Calculated properties

An In atom (bonded to 6 O; 3.85 Å from the defect) at an O vacancy (charge 0; the missing O was bonded to 1 In, 2 Ga and 1 Zn; nearest metals Ga at 1.5 Å, Zn at 1.8 Å, In at 2.3 Å, Ga at 2.8 Å and Zn at 3.1 Å) in amorphous In-Ga-Zn oxide (In:Ga:Zn = 1:4:1) was studied in r2SCAN meta-GGA (remark: not checked against measurements; a learned potential made the glass; with the core hole its sign may differ), where its initial-state In 1s binding-energy shift (relative to its element's mean in the defect-free film) equals -0.51 eV and its initial-state In 1s binding-energy shift (relative to the same atom without the defect) equals -0.03 eV.
Zr on Y's site next to a vacancy of Y in cubic Y2O3 in Ia-3 (charge -1, spin 1/2, on the Y site with 6 O at a mean 2.28 Å and the Y site with 6 O at a mean 2.28 Å, about C1 symmetry, nucleus: O with 4 Y at 2.26 to 2.32 Å, 2.79 Å from the atom with the most spin) was studied in HSE06 hybrid DFT (remark: this charge is never the stable one), where its isotropic ¹⁷O hyperfine coupling a equals -6.25 MHz, its axial ¹⁷O hyperfine coupling b (A∥ = a + 2b) equals -7.21 MHz, its quadrupole coupling eQVzz/h of ¹⁷O equals -1.25 MHz, its field-gradient asymmetry η equals 0.28, its net spin on the atom (in its Voronoi cell) equals 0.040 electrons and its net s spin on the atom (in its PAW sphere) equals 0.001 electrons.
Within r2SCAN meta-GGA, the Ga<sub>Mg</sub>-V<sub>O</sub> complex in MgO in No. 225 (most stable configuration of each charge state) (remark: not checked against measurements) is found to have a relaxation volume (charge 0) of 6.9 Å³.
Within DFT (PBEsol), S at the coincidence interface of Ru(0001) with O-terminated α-quartz SiO2(0001) (one solute atom per 0.82 nm², matched at 13:4 surface cells, rotated by 13.9°, SiO2 strained by -0.9% and -0.9%) (remark: the same calculation in r2SCAN missed its lab check; an idealized interface, with no sites tried inside the SiO2; the fracture surfaces are metastable; the bare oxygen-rich face may have a lower form) is found to have a Rice-Wang change in the work of separation per solute atom (negative if embrittling) (solute on the Ru fracture surface) of -2.05 eV.
Within DFT (PBEsol), the band of the rock of CH3 bonded to Si (the highest in wavenumber of 3 such; 3 modes per cell) at the reacting site after the step O-H* + SiMe3(NMe2) → O-SiMe3* + HNMe2 on β-Si3N4(0001) with 6.0 OH and 6.0 NH per nm² (1.5 nm² cell) (remark: not checked against measurements; the product may have lower forms) is found to have an infrared intensity (per cell, field normal to the surface) of 68 km/mol.
Mn<sub>Al</sub> in luzonite Ga<sub>3</sub>AlAs<sub>4</sub> (ordered alloy, under the most favorable growth conditions for the defect, Δμ_Mn = -1.03 eV and Δμ_Al = -1.25 eV relative to the elemental phases) was studied in r2SCAN with HSE06 band edges (remark: the defect may not keep this charge in a larger cell; not checked against measurements), where its formation energy with Fermi level at valence band top (charge +2) equals 1.93 eV and its formation energy with Fermi level at valence band top (charge -2) equals 3.99 eV.
An ordered monolayer of the alkyne C12H5F17 (R-C≡CH → RCC* + ½ H2, R = 1H,1H,2H,2H-perfluorodecyl) on clean aluminum (111) surface (3.63 × 10¹⁴ molecules/cm², 1 per cell) was studied in rev-vdW-DF2 (remark: not checked against measurements; a thicker slab binds a little more weakly), where its reaction energy per molecule (from the uncoated surface and the gas, negative if favourable) equals -1.10 eV and its reaction energy per area (from the uncoated surface and the gas, negative if favourable) equals -4.0 eV/nm².
gaseous SiF3(iPr-amd) (name: (N,N'-diisopropylacetamidinato)trifluorosilane) was studied in B2GP-PLYP-D3(BJ)//ωB97X-D3(BJ) (remark: not checked against measurements), where its vertical ionization energy equals 8.61 eV and its adiabatic ionization energy equals 8.26 eV.
An O atom (bonded to 2 Ga and 1 Zn; 3.02 Å from the defect) at an O vacancy holding two H (charge +2; as one H on metal and a hydroxyl; the missing O was bonded to 2 Ga and 1 Zn; nearest metals Ga at 1.8 Å, Zn at 2.2 Å, Ga at 2.9 Å, Zn at 3.1 Å and Ga at 3.2 Å) in amorphous Ga-Zn-O with Ga:Zn = 1:1 was studied in r2SCAN meta-GGA (remark: such values missed their lab check; a learned potential made the glass), where its quadrupole coupling C_Q of ¹⁷O equals 5.98 MHz and its field-gradient asymmetry η equals 0.12.
Within DD-PBE0 on HSE06 geometries, the C<sub>O</sub>-S<sub>O</sub> complex in monoclinic HfO<sub>2</sub> (defect charge +1, S = 1/2, O positions (3 × Hf, d<sub>avg</sub> = 2.08 Å) and (3 × Hf, d<sub>avg</sub> = 2.08 Å), ~C1 point symmetry) is found to have a net spin on all the C atoms of 0.62 electrons, a net spin on all the Hf atoms of 0.11 electrons, a net spin on all the O atoms of 0.15 electrons and a net spin on all the S atoms of 0.11 electrons.
solid Ni(C9H21Si2)2 (C9H21Si2 has SMILES C[Si](C)(C)C=C[CH-][Si](C)(C)C) (molecular crystal, space group P-1) was studied in r2SCAN+rVV10//rev-vdW-DF2 (remark: the same calculation in rev-vdW-DF2 missed its lab check on differences between like compounds), where its static sublimation energy (no vibrations) equals 122.7 kJ/mol and its sublimation enthalpy at 298 K equals 119.6 kJ/mol.
Within r2SCAN meta-GGA, (11-20) cleavage of Zn in No. 194 (remark: this method missed its lab check; may depend on the slab's thickness; leaves out plastic flow and lattice trapping) is found to have a Griffith mode-I fracture toughness (lowest over the crack front's directions) of 0.455 MPa m^0.5 and a Griffith mode-I fracture toughness (highest over the crack front's directions) of 0.559 MPa m^0.5.